Formula & Method & Remark & Adsorption energy from the free atom (negative if bound) [eV] \\
\hline
single niobium atom on the ruthenium (0001) surface covered by a full monolayer of hydrogen at fcc hollow sites & r²SCAN+rVV10 & this method missed its lab check on metal adatoms; the adatom is metastable, as it's lower once it enters or rearranges the surface & -4.788 \\
a single Mo adatom on Al(111) with In in a quarter of its top layer & r²SCAN+rVV10 & this method missed its lab check on metal adatoms; the adatom is metastable, as it's lower once it enters or rearranges the surface; functionals disagree on its spin; the added element's arrangement is assumed & -3.509 \\
single platinum adatom supported on monolayer ZrS$_{2}$ in the 1T phase & DFT-PBEsol & the same calculation in r2SCAN+rVV10 missed its lab check on metal adatoms & -5.702 \\
isolated N atom on a single MoTe$_{2}$ layer & r²SCAN+rVV10 & not checked against measurements; the adatom is metastable, as it's lower once it enters or rearranges the surface & -2.783 \\
a single Sb adatom on Si(111), with one Cl on each top Si atom & r²SCAN+rVV10 & not checked against measurements; the adatom is metastable, as it's lower once it enters or rearranges the surface & -0.141 \\
Au_1 on Fe(100) & r²SCAN+rVV10 & this method missed its lab check on metal adatoms & -4.096 \\
a single Os adatom on Hf(0001) & RPBE & the same calculation in r2SCAN+rVV10 missed its lab check on metal adatoms; the slab's magnetism may be an artefact & -7.306 \\
adsorbed Ru monomer on compressively strained Ag(111) (3%, biaxial) & RPBE & the same calculation in r2SCAN+rVV10 missed its lab check on metal adatoms & -1.908 \\
N_1 on Rh(100) & r²SCAN+rVV10 & not checked against measurements; the program warned about an electronic state & -5.491 \\
Zr_1 on Pt(100) & RPBE & the same calculation in r2SCAN+rVV10 missed its lab check on metal adatoms & -8.455 \\
single W adatom on a pseudomorphic Ag bilayer on W(110) & r²SCAN+rVV10 & this method missed its lab check on metal adatoms; a lower site may have been missed; the adatom is metastable, as it's lower once it enters or rearranges the surface; the added element's arrangement is assumed & -2.611 \\
a single Co adatom on two layers of pseudomorphic Ag on Mo(110) & r²SCAN+rVV10 & this method missed its lab check on metal adatoms; a lower site may have been missed; the added element's arrangement is assumed & -2.906 \\
H/RuO$_{2}$(110) (single adatom, bare surface) & rev-vdW-DF2 & not checked against measurements & -3.502 \\
single tungsten adatom on Ta(110) whose surface layer is a quarter Ru & r²SCAN+rVV10 & this method missed its lab check on metal adatoms; the added element's arrangement is assumed & -6.505 \\